Computed values

compound & space group & theory & result \\
\hline
Sr(PF6)Cl & R3m, rhombohedral & r2SCAN + SOC & valence spin splitting 0.00 meV; conduction spin splitting 0.00 meV \\
K2U3O8(IO3)4 & P-1 & r2SCAN + SOC & valence spin splitting 0.00 meV; valence spin splitting coefficient α 0.00 eV Å; conduction spin splitting 0.00 meV; conduction spin splitting coefficient α 0.00 eV Å \\
KNaTeO3·3H2O & P31c, trigonal & r2SCAN + SOC & valence spin splitting 0.00 meV; conduction spin splitting 20 meV; conduction spin splitting coefficient α 0.22 eV Å \\
CsRb4I5 & R-3m & r2SCAN + SOC & valence spin splitting 0.00 meV; valence spin splitting coefficient α 0.00 eV Å; conduction spin splitting 0.00 meV; conduction spin splitting coefficient α 0.00 eV Å \\
Rb2CdZnP2 & P-6m2, hexagonal & r2SCAN + SOC & valence spin splitting 0.00 meV; conduction spin splitting 0.00 meV \\
TlCu2Br2Cl & Cmcm, orthorhombic & r2SCAN + SOC & valence spin splitting 0.00 meV; valence spin splitting coefficient α 0.00 eV Å; conduction spin splitting 0.00 meV; conduction spin splitting coefficient α 0.00 eV Å \\
GaI & I4/mmm, tetragonal & r2SCAN + SOC & valence spin splitting 0.00 meV; valence spin splitting coefficient α 0.00 eV Å; conduction spin splitting 0.00 meV; conduction spin splitting coefficient α 0.00 eV Å \\
W3MoSe2S6 & P3m1, trigonal & r2SCAN + SOC & valence spin splitting 420 meV; conduction spin splitting 3 meV \\
LiScBr4 & P2/m, monoclinic & r2SCAN + SOC & valence spin splitting 0.00 meV; valence spin splitting coefficient α 0.00 eV Å; conduction spin splitting 0.00 meV; conduction spin splitting coefficient α 0.00 eV Å \\
beta-Al2Te3 & P21/c & r2SCAN + SOC & valence spin splitting 0.00 meV; valence spin splitting coefficient α 0.00 eV Å; conduction spin splitting 0.00 meV; conduction spin splitting coefficient α 0.00 eV Å \\
TiSnO4 & Cm, monoclinic & r2SCAN + SOC & valence spin splitting 0.00 meV; conduction spin splitting 0.00 meV \\
SrCeGe2O7 & C2, monoclinic & r2SCAN + SOC & valence spin splitting 13 meV; conduction spin splitting 24 meV \\
MgTeO4 & P2/c, monoclinic & r2SCAN + SOC & valence spin splitting 0.00 meV; valence spin splitting coefficient α 0.00 eV Å; conduction spin splitting 0.00 meV; conduction spin splitting coefficient α 0.00 eV Å \\
C22H16N2O & P1, triclinic & r2SCAN + SOC & valence spin splitting 0.00 meV; conduction spin splitting 0.00 meV \\
RbPaOCl4 & C2/m, monoclinic & r2SCAN + SOC & valence spin splitting 0.00 meV; valence spin splitting coefficient α 0.00 eV Å; conduction spin splitting 0.00 meV; conduction spin splitting coefficient α 0.00 eV Å \\
RaPbTeO6 & P312, trigonal & r2SCAN + SOC & valence spin splitting 76 meV; conduction spin splitting 0.00 meV \\